Calculated properties

formula, symmetry, theory, formation energy [eV per atom]
Y2Ca4Se7, P-1, DFT (r2SCAN), -2.26